Simulation summary

When CaY2Se4 (I-42d) is calculated with DFT (r2SCAN), the ΔE$_{f}$ is -2.2 eV atom⁻¹.
We ran r²SCAN+rVV10 on Sc2Ta4O2Se11 (P-1) and found that its ΔE$_{f}$ is -1.4 eV atom⁻¹.